Calculated properties

## wurtzite AlN with Be on 8.33% of the cation sites and Si on 8.33% of the cation sites, stress-free, one quasi-random Al40Be4Si4N48 cell, single domain
DFT (r2SCAN) results
remark: not checked against measurements
piezoelectric constant e33: 1.36 C/m²
piezoelectric constant e31: -0.53 C/m²
piezoelectric constant e15: -0.24 C/m²
piezoelectric constant e31,f of a clamped film: -0.91 C/m²